DFT results

Crystal  Case  Method  Remark  Infrared intensity (per cell, field normal to the surface) [km/mol]
α-cristobalite SiO₂(101) with a single-silanol density of 4.9 nm⁻²  band of the bend of OH bonded to In and Si (one mode per cell) at the reacting site after the step In-O-H* + HfCl4 → In-O-HfCl3* + HCl (earlier: InMe3 binds at O-H and loses Me as CH4, then H2O replaces the grafted group's Me with OH, releasing CH4 (twice)), in-plane cell area of 1.6 nm²  rev-vdW-DF2  not checked against measurements; the product may have lower forms  49